Calculated properties

ordered Hf0.5Zr0.5O2 (space group P21), Er atom occupying a Zr lattice site, an ordered alloy, in the growth that favours it most, with chemical potentials relative to the elements of -8.1 eV for Er and -9.04 eV for Zr / r²SCAN with HSE06 band edges (remark: the guest's 4f shell is frozen; not checked against measurements) / formation energy with Fermi level at valence band top (charge +1): 0.99 eV / formation energy with Fermi level at valence band top (charge -1): 2.48 eV / formation energy with Fermi level in mid gap: -0.37 eV
ZrSiO4 (space group I41/amd), interstitial Au, with the pure elements as reservoirs / DFT-HSE06 (remark: a lower state may be missing; the guest may have taken a host atom's site; not checked against measurements) / formation energy with Fermi level at valence band top (charge -1): 12.10 eV
antimonselite (antimony(III) selenide), Ni interstitial defect, in the growth that favours it most, with chemical potentials relative to the elements of -0.44 eV for Ni / r²SCAN+rVV10 with HSE06 band edges (remark: a lower state may be missing; not checked against measurements) / formation energy with Fermi level at valence band top (charge +2): 0.06 eV / formation energy with Fermi level at valence band top (charge +1): 0.29 eV / formation energy with Fermi level at valence band top (charge 0): 0.95 eV / formation energy with Fermi level in mid gap: 0.95 eV
monoclinic zirconium oxide, Gd atom occupying a Zr lattice site, with the pure elements as reservoirs / DFT-HSE06 (remark: a hybrid suits this metal reservoir poorly; the guest's 4f shell is frozen; not checked against measurements) / formation energy with Fermi level at valence band top (charge +1): 2.18 eV
CaF2 (calcium difluoride) (space group Fm-3m), C atom occupying a F lattice site, in the growth that favours it most, with chemical potentials relative to the elements of 0 eV for C and -6.02 eV for F / r²SCAN with HSE06 band edges (remark: an unsure finite-size correction; not checked against measurements) / formation energy with Fermi level at valence band top (charge +5): -11.17 eV / formation energy with Fermi level at valence band top (charge +3): -6.57 eV / formation energy with Fermi level at valence band top (charge -3): 29.62 eV
ordered Ga0.5Al0.5Sb (space group P-4m2), K interstitial defect, an ordered alloy, in the growth that favours it most, with chemical potentials relative to the elements of -1.03 eV for K / r²SCAN+rVV10 with HSE06 band edges + a hydrogenic model with r²SCAN's band mass (remark: a lower state may be missing; not checked against measurements) / formation energy with Fermi level at valence band top (charge 0): 2.67 eV
GeAsSe (space group Pnna), I on Se's site, with the pure elements as reservoirs / DFT-HSE06 (remark: not checked against measurements) / formation energy with Fermi level at valence band top (charge +1): -0.07 eV
rutile magnesium difluoride (space group P42/mnm), Bi atom occupying a Mg lattice site, with the pure elements as reservoirs / DFT-HSE06 (remark: not checked against measurements) / formation energy with Fermi level at valence band top (charge -1): 16.28 eV / formation energy with Fermi level at valence band top (charge -2): 24.97 eV / formation energy with Fermi level at valence band top (charge -3): 34.04 eV